Simulation summary

Calculations on electron-impact ion-pair formation from gas-phase MnI₃ giving MnI₂⁺ and I⁻ with r2SCAN-D4//ωB97X-D3(BJ) (remark: not checked against measurements) yield a thermodynamic energy threshold E_thr at 0 K of 7.32 eV.
With DD-PBE0 on HSE06 geometries, we obtain for a Va_Sn center in rutile SnO₂ (charge -3, spin 1/2, about C1 symmetry, nucleus: Sn with 6 O at 2.04 to 2.08 Å, 3.97 Å from the atom with the most spin) a spin density integrated over the atom's Voronoi cell of 0.000 electrons.
Calculations on AlH(CH3)2 adsorbed on Al-terminated θ-CuAl2(001) precovered with 2.2 acac per nm² (1.83 nm² cell, acac: acetylacetonate) with rev-vdW-DF2 (remark: the surface itself rearranges; the layer rearranges into a lower form than its reference) yield a Bader charge on the adsorbate (net) of -0.38 e, a change in work function due to adsorption of -0.01 eV and a top harmonic vibrational frequency of the adsorbed species of 3028 cm^-1.
Calculations on the sodium–aluminum neutral-atom pair in isolation (most stable electronic state found within the spin-unrestricted approach) with scalar-relativistic r2SCAN yield a ⟨S**2⟩ at r = 2.4 Å of 2.01 and a ⟨S**2⟩ at r = 2.6 Å of 2.01.